a shorted capacitor of tetragonal (P4mm) BaTiO3 (001) on SrO-ended SrRuO3(001) and under SrO-ended SrMoO3(001), 17 cation planes thick, ending in TiO2, cubic perovskite SrRuO3 and cubic perovskite SrMoO3 strained to fit the film, abrupt single-domain model, polarized away from the top interface, at the interface that the polarization points away from; r2SCAN+rVV10 (remark: not checked against measurements); interfacial Ti–O contact density (Ti in the film, O in the electrode) 6.4 per nm²; smallest interatomic separation between film-side Ti and electrode-side O 2.04 Å; mean interfacial bond length between film Ti and electrode O 2.04 Å; interfacial O–Sr contact density (O in the film, Sr in the electrode) 25.4 per nm²; smallest interatomic separation between film-side O and electrode-side Sr 2.64 Å; mean interfacial bond length between film O and electrode Sr 2.64 Å